Simulation summary

Compound  Symmetry  Case  Method  Remark  Result
orthorhombic ammonium beryllium phosphate  Pna2_1, #33  electrons as charge carriers  r2SCAN with spin–orbit coupling  -  S at carrier concentration 1e+18 cm⁻³ and T = 300 K -414 uV/K; S at carrier concentration 1e+19 cm⁻³ and T = 300 K -223 uV/K; S at carrier concentration 1e+20 cm⁻³ and T = 300 K -73 uV/K
Na2Cu4S3  C2/m  electrons  HSE06 with spin–orbit coupling  -  S at carrier concentration 1e+18 cm⁻³ and T = 600 K -494 uV/K; S at carrier concentration 1e+19 cm⁻³ and T = 600 K -301 uV/K; S at carrier concentration 1e+20 cm⁻³ and T = 600 K -140 uV/K; S at carrier concentration 1e+21 cm⁻³ and T = 600 K -56 uV/K
CuIrSiS4  Imma  -  r2SCAN with spin–orbit coupling  The undoped crystal's own electrons and holes change the coefficient by 10 μV/K or more up to 10¹⁸ per cm³ at 900 K, and the second set's often at heavier doping and lower temperature too. Those values hang on the gap, and on giving electrons and holes the same relaxation time. r2SCAN usually makes a gap too narrow. HSE06 gives these bands a gap of 2.05 eV  Seebeck coefficient along a at zero doping and T = 900 K -588 uV/K; undoped b-axis Seebeck coefficient at 900 K -215 uV/K; intrinsic Seebeck coefficient along the c axis at 900 K -629 uV/K
monoclinic Sr2FeRuO6  C2/m, #12  -  r2SCAN+U  -  phonon cutoff frequency 772 cm-1; centroid of the phonon DOS 311 cm-1; ΘD from the first moment of the phonon DOS 596 K; maximum phonon gap 95 cm-1; zero-point energy (ZPE) 57.7 meV atom⁻¹; heat capacity per unit mass at constant volume and 298 K 0.472 J/g·K